hybrid DFT (HSE06) gives a substitutional manganese impurity at the silicon site in sinoite (Si2N2O) (charge 0, spin 3/2, about C1 symmetry, nucleus: N with 2 Si at 1.73 Å and 1 Mn at 1.81 Å, 1.81 Å from the atom with the most spin) a principal ¹⁴N hyperfine value (smallest in size) of -2.52 MHz, a principal ¹⁴N hyperfine value (middle in size) of -3.78 MHz, a principal ¹⁴N hyperfine value (largest in size) of -8.47 MHz and a core-polarization part of the isotropic ¹⁴N hyperfine coupling of 1.00 MHz. hybrid DFT (HSE06) predicts that a carbon-on-silicon antisite adjacent to a carbon-on-silicon antisite in 4H-SiC (4H polytype, charge +1, spin 1/2, on the quasi-cubic site of Si and the quasi-cubic site of Si, about C1 symmetry, nucleus: C with 3 C at 1.52 to 1.53 Å, part of the defect, 2.73 Å from the atom with the most spin) has an isotropic ¹³C hyperfine coupling a of 8.66 MHz, an axial ¹³C hyperfine coupling b (A∥ = a + 2b) of -1.67 MHz, a net spin on the atom (in its Voronoi cell) of -0.004 electrons and a net p spin on the atom (in its PAW sphere) of -0.014 electrons. hybrid DFT (HSE06) gives a substitutional carbon impurity at the oxygen site adjacent to lithium in an interstitial position in alpha-quartz SiO2 [#154] (spin-polarized, total moment 1 μB at charge state +2 and 2 μB at charge state +1, not the lowest-energy structure but a metastable one at charge state +1) (remark: one charge is never the lowest (negative U); the pair isn't bound at some charges; one vibration describes it poorly; from an extrapolated curve; such barriers missed their lab check, and real ones can be far lower) a classical capture barrier from the configuration-coordinate curves (electron capture at charge +2) of 0.08 eV and a Marcus capture barrier (electron capture at charge +2) of 0.16 eV. r2SCAN+rVV10 predicts that Hf on Mo's site beside an adatom of H in free-standing monolayer 2H-MoSe2 has a most stable charge with Fermi level in mid gap of -1 e. RPBE//rev-vdW-DF2 predicts that the reaction SiH3Cl* → SiH2Cl* + H* on Si-terminated tetragonal MoSi2(112) precovered with 4.0 PF3 per nm² (slab area 1.24 × 10⁻¹⁴ cm² per cell) (remark: the layer has a lower arrangement that the search missed; the search may have missed a lower arrangement of the layer) has an energy of the transition state relative to the gas-phase reactant of 0.97 eV and an energy of the transition state less that on the clean surface, both relative to the gas of 0.49 eV. DFT (r2SCAN) gives a substitutional magnesium impurity at the zinc site adjacent to a substitutional nitrogen impurity at the oxygen site in monoclinic ZnGaInO4 [#10] (ordered cation arrangement, at the O site with 2 Ga and 2 Zn nearest neighbours, mean distance 2.03 Å, net magnetization 1 μB in charge state +2 and 0 μB in charge state +1, metastable structure in charge state +2) (remark: one charge is never the lowest (negative U); the pair isn't bound at some charges; such values missed their lab check) an effective phonon energy (charge +2, along the +2/+1 configuration coordinate) of 35 meV, a relaxation energy (charge +1, from the geometry of charge +2) of 1.40 eV, a Huang Rhys factor (charge +1, from the geometry of charge +2) of 35 and an effective phonon energy (charge +1, along the +2/+1 configuration coordinate) of 37 meV. DFT (r2SCAN) gives a substitutional gold impurity at the indium site in bixbyite In2O3 (In site with O coordination number 6 and average bond distance 2.18 Å, supercell moment 1 μB for charge +1, 0 μB for charge 0, metastable atomic arrangement for charge 0) (remark: one charge is never the lowest (negative U); such barriers missed their lab check, and real ones can be far lower) a classical capture barrier from the configuration-coordinate curves (electron capture at charge +1) of 0.07 eV and a Marcus capture barrier (electron capture at charge +1) of 0.05 eV. LAK on r2SCAN geometries predicts that an In atom (bonded to 5 O; to 6 O without the defect; 2.57 Å from the defect) at an O vacancy holding one H (charge -1; as H on metal; the missing O was bonded to 1 In, 1 Ga and 1 Zn; nearest metals Ga at 1.8 Å, Zn at 2.5 Å, In at 2.6 Å, Zn at 3.0 Å and In at 3.5 Å) in amorphous indium gallium zinc oxide with an atomic ratio of In:Ga:Zn = 4:2:3 (remark: such values missed their lab check, which had only other elements; a learned potential made the glass; it may ionize in a larger cell; metals trap two of the electrons, and in HSE06 such forms are almost never as stable as charge +1) has a quadrupole coupling C_Q of ¹¹⁵In of -183 MHz. r2SCAN on r2SCAN+rVV10 geometries predicts that one N2 molecule in amorphous-phase Hf2Si2O5N2 (remark: not checked against measurements; a learned potential made the glass) has a solution energy at the lowest site (from the free gas, negative if bound, median over 5 cells) of 0.38 eV. HSE06 on r2SCAN geometries predicts that an O atom (bonded to 4 In at 2.08 to 2.36 Å) in amorphous indium gallium zinc oxide with an atomic ratio of In:Ga:Zn = 3:1:1 (defect-free quenched configuration #7) (remark: such values missed their lab check; a learned potential made the glass) has a quadrupole coupling C_Q of ¹⁷O of -2.16 MHz. DFT (r2SCAN) predicts that a Zn atom (bonded to 4 O; 3.63 Å from the defect) at an O vacancy holding two H (charge +2; as one H on metal and a hydroxyl; the missing O was bonded to 4 In; nearest metals In at 2.2 Å, In at 2.2 Å, In at 2.5 Å, Zn at 3.0 Å and In at 3.1 Å) in amorphous indium gallium zinc oxide with an atomic ratio of In:Ga:Zn = 2:1:3 (remark: not checked against measurements; a learned potential made the glass; includes a lasting rearrangement of the glass; without the cell's charged background, about 0.2 eV higher per unit of positive charge; with the core hole its sign may differ) has an initial-state Zn 1s binding-energy shift (relative to its element's mean in the defect-free film) of -0.37 eV and an initial-state Zn 1s binding-energy shift (relative to the same atom without the defect) of 0.12 eV. hybrid DFT (HSE06) predicts that a substitutional arsenic impurity at the phosphorus site adjacent to a phosphorus monovacancy in zinc-blende GaP [#216] (minimum-energy geometry along the jump path) (remark: not checked against measurements) has a lowest principal value of the elastic dipole (positive if it expands the crystal) (charge +1, Fermi level at the valence band top) of -7.2 eV, a middle principal value of the elastic dipole (positive if it expands the crystal) (charge +1, Fermi level at the valence band top) of 1.7 eV and a highest principal value of the elastic dipole (positive if it expands the crystal) (charge +1, Fermi level at the valence band top) of 3.2 eV. DFT (r2SCAN) predicts that C diffusion along the coincidence interface of Ru(0001) with Ta-terminated WC-type TaN(0001) (16:13 coincidence cell, rotation angle 13.9°, TaN strained by 2.2% and 2.2%) (remark: this method missed its lab check; an idealized interface; metastable, as the host can rebuild around the defect) has a segregation energy from its most stable site in bulk Ru (negative if bound) of -2.35 eV. r2SCAN on HSE06 geometries predicts that hydrogen in an interstitial position in zircon-type ZrSiO4 (charge state 0, total spin 1/2, approximate point group C1) (remark: this charge is never the stable one) has a net spin on all the H atoms of 0.02 electrons, a net spin on all the O atoms of 0.20 electrons, a net spin on all the Si atoms of 0.02 electrons and a net spin on all the Zr atoms of 0.76 electrons. RPBE//rev-vdW-DF2 predicts that an adlayer of iPr-amd on Al/Cu-terminated θ-CuAl2(101) (1.88 nm² cell, iPr-amd: N,N'-diisopropylacetamidinate) (remark: not checked against measurements; the surface itself rearranges) has a mean formation energy per adsorbate (2.1 per nm², against CH4(g), NH3(g) and H2(g)) of 9.38 eV. transition-state theory with Eckart tunneling on ωB97M-V//ωB97X-D3(BJ) predicts that the vapor-phase conversion of IrCl(CO)3 and SiH3 into Ir(CO)3 and SiH3Cl by an abstraction mechanism (remark: not checked against measurements; in ωB97M-V at 300 °C it's limited by collisions, so only an upper bound; overstated, as the saddle lies below the reactants; strong spin-orbit coupling is left out) has a log10 of the rate constant in cm³ molecule⁻¹ s⁻¹ (100 °C, high-pressure limit) of -9.4, a log10 of the rate constant in cm³ molecule⁻¹ s⁻¹ (200 °C, high-pressure limit) of -9.3, a log10 of the rate constant in cm³ molecule⁻¹ s⁻¹ (300 °C, high-pressure limit) of -9.5 and a log10 of the rate constant in cm³ molecule⁻¹ s⁻¹ (400 °C, high-pressure limit) of -9.9. r2SCAN on HSE06 geometries gives a substitutional titanium impurity at the hafnium site adjacent to the oxygen self-interstitial in o-HfO2 [#29] (charge +1, spin 1/2, about C1 symmetry, nucleus: O with 1 Ti at 1.99 Å and 2 Hf at 2.09 to 2.12 Å, 3.34 Å from the atom with the most spin) (remark: this charge is never the stable one; the electron may be partly the host's own; in a test radical the isotropic part was over 25% off the all-electron value) an isotropic ¹⁷O hyperfine coupling a of -5.36 MHz and an axial ¹⁷O hyperfine coupling b (A∥ = a + 2b) of -4.60 MHz. r2SCAN+rVV10 predicts that a freestanding ZrO2 membrane with (011) faces and 8 cation layers, derived from the polar oIII polymorph (Pca2_1) (bulk polarization along c, 1×2 supercell, F⁻ bound to the positive termination and F in place of O on the negative one, 3 of each per 76 Å² cell) (remark: not checked against measurements; includes the effect of the field from its faces' net charge; the bare film is only metastable; it may have no barrier to the lower form; only metastable) has an energy change from the bare film (per pair of charges put on the faces, taking up HF and giving off H2O, negative if favorable) of -3.405 eV. DFT (r2SCAN) gives the recoil ejection of MoCl from the surface of monolayer of MoS2, then modified (S replaced by Cl: 1.4 per nm²) (kick along the outward normal to the group MoCl as a whole with ligands that it shared with its neighbours, which has 5 Mo-S and 2 Cl-Mo bonds to the surface and whose Mo lies 1.77 Å below the highest atom, 1.40 nm² cell at 0 K) (remark: not checked against measurements) a frozen-atom removal energy (to take neutral MoCl far away with every atom frozen) of 10.73 eV. RPBE predicts that nitrogen in an interstitial position adjacent to an aluminum monovacancy in orthorhombic ReAl6 [#63] (vacancy on the 8f Al site, in a hole beside the vacant site) (remark: not checked against measurements; only metastable, as the same atoms are lower as a pair) has a formation energy relative to that of N's most stable site (extreme Al-rich limit, where a native defect costs no energy) of 1.71 eV, a formation energy relative to that of N's most stable site (extreme Re-rich limit, where a native defect costs no energy) of 1.13 eV and a formation energy relative to that of N's most stable site (chemical potentials midway between their two extremes) of 1.34 eV. harmonic transition-state theory on optB88-vdW//rev-vdW-DF2 predicts that dissociation of adsorbed Al(C2H5)2Cl into adsorbed Al(C2H5)Cl and C2H5 on the Al-terminated (110) surface of D0₂₃ ZrAl3 (remark: the same calculation in rev-vdW-DF2 missed its lab check on barriers; no saddle was found on the path) has a log10 of the forward rate constant in s⁻¹ (200 °C) of 12.8, a log10 of the forward rate constant in s⁻¹ (300 °C) of 12.9, a log10 of the forward rate constant in s⁻¹ (400 °C) of 13.0, a log10 of the backward rate constant in s⁻¹ (300 °C, per site at unit coverages) of 11.4 and a log10 of the reaction probability per collision from the gas (300 °C) of 0.0. HISS gives near-interfacial O_i defect in an a-Al2O3/a-InGaZnO4 stack (2.3 Å into the amorphous Al2O3 from interface 1, bonded to 1 Al + 1 In + 1 O at charge +1, bonded to 2 Al + 1 In at charge -2, Fermi level at the VBM of amorphous InGaZnO4, against O2 molecules) (remark: one site in one model; includes a wider rearrangement of the stack; the defect moves or rebonds away from this site; not converged with the cell's size; its depth differs with its charge; not checked against measurements) a formation energy (charge -2) of 5.11 eV. DFT (r2SCAN) gives an O atom (bonded to 2 In and 2 Zn at 1.96 to 2.19 Å) in amorphous InZnO_x (In/Zn = 1/1) (defect-free quenched configuration #7) (remark: such values missed their lab check; a learned potential made the glass) a quadrupole coupling C_Q of ¹⁷O of -2.42 MHz and a field-gradient asymmetry η of 0.41. RPBE//r2SCAN+rVV10 gives the reaction SiH2Cl2 → SiH2Cl* + Cl* (dissociative adsorption) on Ni(111) clean surface (slab model with a 0.83 nm² lateral cell) (remark: not checked against measurements) a reaction energy (from the separated reactants to the product) of -0.73 eV. rev-vdW-DF2 gives Al/Ru-terminated RuAl(110) with adsorbed RuCl2(CO) a shortest bond from adsorbate Ru to surface Al of 2.40 Å, a shortest bond from adsorbate Ru to surface Ru of 2.75 Å, a shortest bond from adsorbate C to surface Ru of 2.04 Å, a shortest bond from adsorbate C to surface Al of 2.34 Å, a shortest bond from adsorbate O to surface Ru of 2.27 Å and a shortest bond from adsorbate Cl to surface Ru of 2.44 Å. RPBE//rev-vdW-DF2 gives the reaction Mo((CH3)3CN)2(N(CH3)2)2* → Mo((CH3)3CN)2(CH3NCH2)(N(CH3)2)* + H* on Mo(321) precovered with 5.4 Si per nm² (1.67 nm² cell) (remark: the reactant is unbound in this method, so this means little) an activation barrier from the adsorbed reactant of 0.58 eV. binary-encounter-Bethe (BEB) theory on Hartree-Fock orbitals with an ωB97M-V threshold gives gaseous Ge(vinyl)3 (name: trivinylgermanium) (remark: this method missed its lab check) a peak total electron-impact ionization cross section of 18.0 Å². r2SCAN with a full core hole gives an O atom (neighbours In at 2.11 Å (which has 5 O), In at 2.14 Å (5 O), In at 2.25 Å (5 O), In at 2.55 Å (5 O); 2.35 Å from the defect) at an O vacancy (charge +2; the missing O was bonded to 3 In; nearest metals In at 2.2 Å, In at 2.3 Å, In at 2.4 Å, Ga at 3.6 Å and Ga at 3.8 Å) in amorphous InGaO_x (In/Ga = 3/1) (remark: such values missed their lab check; a learned potential made the glass; includes a lasting rearrangement of the glass) a shift of the onset of the O K-edge absorption (relative to the same atom without the defect) of 0.00 eV and a shift of the centroid of the O K-edge absorption (relative to the same atom without the defect) of -0.09 eV. DFT-PBEsol gives the band of the antisymmetric C-H stretch of CH3 bonded to Ga (4 modes per cell) at the reacting site after the step GaMe3 → GaMe2* + Me* on bare Ir(111) surface (computational cell 1.0 nm² in area) (remark: not checked against measurements; the product may have lower forms) an infrared intensity (per cell, field normal to the surface) of 3.2 km/mol. r2SCAN+rVV10 predicts that a single Zr adatom on free-standing graphene with a divacancy whose reconstruction gives three five-membered and three seven-membered rings (relaxed adsorption geometry) has a Bader charge of Zr of 1.42 e, a Hirshfeld moment of Zr of 1.25 μB, a net spin moment of 2 μB and a shortest Zr-C distance of 2.32 Å. DFT (r2SCAN) predicts that P at the fcc Cu Σ13 (431)[-111] symmetric tilt boundary (preferred segregation site, areal solute density 1/0.98 nm⁻²) has a shortest P-Cu distance from the solute of 2.22 Å, a Bader charge of the P solute of -0.57 e and a Voronoi volume of the P solute of 10.9 Å³. optB88-vdW//rev-vdW-DF2 gives the reaction Co(iPr-dad)2* → Co(CH3CH(CH3)NCHCNCH(CH3)CH3)(iPr-dad)* + H* on Si-terminated CoSi2(111) precovered with 5.4 Cl per nm² (1.49 nm² cell, iPr-dad: 1,4-diisopropyl-1,4-diazabutadiene) (remark: the same calculation in rev-vdW-DF2 missed its lab check on clean surfaces' barriers; the barrier may be too high, as the path starts above the reactants' lowest state) an activation barrier from the adsorbed reactant of 1.24 eV and an energy of the transition state less that on the clean surface, both relative to the gas of -0.65 eV.